TiTa<sub>3</sub>Nb<sub>4</sub> in #123 by HISS => computed bandgap 0.00 eV
CuNb<sub>2</sub>Sb<sub>3</sub> in #115, +1.5% uniaxial deformation along [001] by r²SCAN+SOC => computed bandgap 0.00 eV
TiIrRhCu in #216 by HSE06 => computed bandgap 0.00 eV
ZrGeO4 in Cmmm by r²SCANh => computed bandgap 2.90 eV
Bi2O2Se in I4/mmm, at 10 GPa by PBE0 => computed bandgap 1.88 eV
NbTiC2 in P4/mmm, on the lattice of ZrTiC2 by HSE06 => computed bandgap 0.00 eV
CoNi2Cu in P4/mmm by r²SCAN => computed bandgap 0.00 eV
Cs<sub>2</sub>LiAlF<sub>6</sub> in #164 by r²SCAN => computed bandgap 8.15 eV